Simulation summary

| Compound | Symmetry | Case | Theory | Remark | Result |
|---|---|---|---|---|---|
| A15 V<sub>3</sub>Ga | No. 223 | - | PBEsol | - | volume 13.2 Å³/atom |
| Sc<sub>2</sub>InAl<sub>2</sub>N<sub>5</sub> | No. 166 | +2% uniaxial strain along [0001] | PBEsol | - | lowest optical phonon at the zone centre (negative if imaginary) 104.4 cm⁻¹ |
| Al<sub>4</sub>P<sub>3</sub>As | No. 121 | - | LDA | without LO-TO splitting | highest zone-center phonon 438 cm-1 |
| InAlSb<sub>2</sub> | No. 156 | +2.4% biaxial strain in the (0001) plane | HSE06 | - | calculated smallest direct gap 0.588 eV |
| SnSiO<sub>4</sub> | No. 216 | - | PBEsol | - | density 2.595 g/cm³; mean distance to the nearest neighbour 1.670 Å; lattice constant a 8.141 Å; mean distance from the Sn site to its 4 nearest neighbours 1.902 Å |
| K2NiAs2 | Cmcm | - | PBE | - | formation energy -0.43 eV/atom |
| GaB5N6 | P-62m | -2.4% biaxial strain in the (11-20) plane | SCAN | - | calculated band gap 4.31 eV |
| Y<sub>3</sub>NiB<sub>4</sub> | No. 71 | - | PBE | - | lattice constant a 3.897 Å; lattice constant b 4.849 Å; lattice constant c 13.17 Å |